Calculated properties

Within PBE0-D3(BJ), the gas-phase reaction Ca(NH2)2 → Ca(NH2) + NH2 is found to have a Ca-N bond distance to the departing ligand in the reactant complex of 2.156 Å, a cumulative Wiberg-Mayer bond order of the leaving ligand to the remaining fragment of 0.44, a relaxed force constant of the breaking bond of 178 N/m, a Q_Bader(L), L = leaving ligand, reactant geometry of -0.79 e and a ΔE_elec for dissociation into unrelaxed fragments of 316 kJ/mol.